Calculated properties

formula & case & method & remark & electron ionization (EI) cross-section peak energy [eV] \\
\hline
gaseous InH(OtBu) & name: (tert-butoxo)hydridoindium & binary-encounter-Bethe (BEB) theory on G0W0 levels//ωB97X-D3(BJ) & not checked against measurements & 76 \\
gaseous OH & name: hydroxyl radical & binary-encounter-Bethe (BEB) theory on G0W0 levels//ωB97X-D3(BJ) & not checked against measurements & 98 \\